First-principles data

Within r2SCAN+D4, a neutral Na-site vacancy (VNa) in rhombohedral CsNa$_2$Bi (space group R$\bar{3}$m, no. 166) (32 atoms per supercell, pure elements as reference) is found to have a formation energy of 1.20 eV.
Within vdW-DF-C09, a (101) slab of manganese(II) nitride (Mn$_3$N$_2$) (~11 Å thick) (remark: not the ground state; doubtful) is found to have a work function Φ of 4.35 eV.
Within r²SCAN, monoclinic Bi$_4$SnSiO$_{10}$ (space group Cm, no. 8) is found to have a mean bond length at the Si site for 4-fold coordination of 1.643 angstrom and a mean bond length at the Sn site for 4-fold coordination of 1.954 angstrom.
The (10$\bar{1}$0) face of hexagonal WCo (space group P6$_3$/mmc, no. 194) (8.3 Å thick) was studied in r²SCAN, where its average nearest-neighbour interatomic distance equals 2.408 angstrom, its separation of the film's two opposite outermost atomic planes equals 6.990 angstrom and its minimum atomic pair distance r$_{min}$ equals 2.148 angstrom.
Within r²SCAN, a neutral Ni-site vacancy (VNi) (site 4 of 5) in tetragonal TaNi$_{14}$Zn (space group P4/mmm, no. 123) (32 atoms per supercell, pure elements as reference) (remark: doubtful: it includes the strain energy of another functional's geometry) is found to have a formation energy of 1.22 eV.
A neutral W-site vacancy (VW) (site 2 of 2) in trigonal NbW$_2$S$_3$Se$_3$ (space group P3m1, no. 156) (36-site supercell) was studied in MS-B86bl (remark: doubtful: the cells may differ in a second way, such as a distortion that only some of them made, so their differences needn't come from the stated change), where its N(E) within ~0.4 eV of E$_F$ equals 0.449 states/eV per atom.
Within HSE06, an Y substitutional on Sc (YSc) in hexagonal scandium monosulfide (ScS) (space group P6$_3$/mmc, no. 194) (1 out of 18) (remark: doubtful: it includes the strain energy of another functional's geometry) is found to have a substitutional energy of 0.06 eV.
Within HSE06, the (10$\bar{1}$0) face of rhombohedral SrPtAl$_2$ (space group R$\bar{3}$m, no. 166) (9.9 Å thick) is found to have a computed energy gap of 0.00 eV.
Sc6BSe5 (space group C2/m) was studied in HSE06, where its N(E) within ~0.4 eV of E$_F$ equals 0.365 states/eV per atom.
Within PBEsol+DMFT, the (100) surface of CaRhBi2 (space group P4/nmm) (9.0 Å film) is found to have a largest paramagnetic-state d-shell local moment at long times of 0.031 μ_B, a maximum equal-time d-shell moment of 1.132 μ_B and a m*/m$_{band}$ of 1.044.
Within rMS-RPBEl, an As substitutional on Si (AsSi) (site 3 of 4) in trigonal SnGe$_5$Si$_2$ (space group P3m1, no. 156) (6.25% As doping) is found to have a N(E) within ~0.4 eV of E$_F$ of 0.135 states/eV per atom.
The (100) face of monoclinic In$_3$P$_2$As (space group C2, no. 5) (18.9 Å thick) was studied in r2SCAN+D3(BJ), where its ionization potential (IP) equals 5.25 eV.